Computed values

| crystal | symmetry | theory | remark | energy relative to the composition-weighted average of Pb3SnS4 and Pb3SnTe4 in their P4/mmm forms [meV per atom] |
|---|---|---|---|---|
| SnPb3TeS3 | P4/mmm, tetragonal | MACE-MPA-0 (machine-learned potential) | doubtful: the cell and its end members may not have kept one structure | 27.22 |
| SnPb3Te2S2 | P4/mmm, tetragonal | MACE-MPA-0 (machine-learned potential) | doubtful: the cell and its end members may not have kept one structure | 72.01 |